Calculated properties

The (120) surface of Ag2S3 [Fdd2] was studied in r²SCAN+rVV10 (remark: may be polar), where its E_surf equals 0.43 J/m^2.
Within DFT-r2SCAN, Ga2Ca3Si3O12(100) [#230] (remark: may be polar) is found to have an E_surf of 1.72 J/m^2.
Within DFT-r2SCAN, Hg2Mg(11-21) [#180] is found to have an E_surf of 0.51 J/m^2.
A (100) slab of dirubidium molybdate (Rb2MoO4) [#227] was studied in DFT-r2SCAN, where its E_surf equals 0.25 J/m^2.
Within DFT-r2SCAN, IrScS3(010) [#62] (remark: perhaps lowered by a distortion) is found to have an E_surf of 0.80 J/m^2.
Within DFT-r2SCAN, the (11-21) surface of MgBe7O8 [P3m1] (remark: may be polar) is found to have an E_surf of 1.10 J/m^2.
Within r²SCAN+rVV10, ordered Cs0.5Rb0.5CdBr3(10-14) [#155] is found to have an E_surf of 0.31 J/m^2.
Zr4LiS7(0001) [#160] was studied in r²SCAN+rVV10, where its E_surf equals 0.17 J/m^2.
The (171) surface of PtVB5As2P4O26 [P2] was studied in DFT-r2SCAN (remark: may be polar), where its E_surf equals 0.84 J/m^2.
Ti2FeMnO6(11-26) [#146] was studied in DFT-r2SCAN (remark: may be polar), where its E_surf equals 1.31 J/m^2.
A (110) slab of LTON (LaTiO2N) [#24] was studied in DFT-r2SCAN, where its E_surf equals 1.48 J/m^2.
Within DFT-r2SCAN, V2TiSr3O9(01-11) [#164] is found to have an E_surf of 1.24 J/m^2.
ordered In0.875Al0.125P(331) [#216] was studied in r²SCAN+rVV10 (remark: may be polar), where its E_surf equals 1.06 J/m^2.
SrGe4O9(10-11) [#150] was studied in DFT-r2SCAN (remark: may be polar), where its E_surf equals 1.19 J/m^2.
Ta2H3(111) [#43] was studied in DFT-r2SCAN, where its E_surf equals 0.95 J/m^2.
Within DFT-r2SCAN, SnRh(11-21) [#189] is found to have an E_surf of 1.47 J/m^2.
Within DFT-r2SCAN, a (0001) slab of takedaite (tricalcium borate) is found to have an E_surf of 0.68 J/m^2.
A (20-23) slab of platinous sulfide (PtS) [#180] was studied in DFT-r2SCAN, where its E_surf equals 0.46 J/m^2.
Within DFT-r2SCAN, W2NbGeSi5(105) [#107] is found to have an E_surf of 2.13 J/m^2.
The (001) surface of OsB4 [P42/nmc] was studied in DFT-r2SCAN, where its E_surf equals 2.33 J/m^2.
A (211) slab of nickel monophosphide (NiP) [#225] (no spin) was studied in DFT-r2SCAN, where its E_surf equals 0.52 J/m^2.
The (210) surface of CsRbTlAsTe3 [P213] was studied in r²SCAN+rVV10, where its E_surf equals 0.28 J/m^2.
Sr2Te7O16(001) [#5] was studied in DFT-r2SCAN, where its E_surf equals 0.47 J/m^2.
BiAg3O3(10-11) [#161] was studied in r²SCAN+rVV10, where its E_surf equals 0.75 J/m^2.
Within DFT-r2SCAN, Ti4Hg3SrO12(111) [#204] is found to have an E_surf of 1.16 J/m^2.
Within DFT-r2SCAN, Ti2La3Ge4N11(010) [#7] is found to have an E_surf of 1.75 J/m^2.
ZnCaO2(11-20) [#156] was studied in DFT-r2SCAN, where its E_surf equals 0.77 J/m^2.
The (130) surface of Pt5Si3 [Pbam] was studied in DFT-r2SCAN, where its E_surf equals 1.32 J/m^2.
Within DFT-r2SCAN, the (105) surface of TlCu2Se2 [I4/mmm] is found to have an E_surf of 0.28 J/m^2.
Within r²SCAN+rVV10, Sc4YO(100) [#63] is found to have an E_surf of 1.20 J/m^2.
Within DFT-PBEsol, the (011) surface of BaAg8 [Cmcm] is found to have an E_surf of 0.75 J/m^2.
Ca6N3IBr2(0001) [#164] (another cut) was studied in DFT-r2SCAN (remark: may be polar), where its E_surf equals 1.19 J/m^2.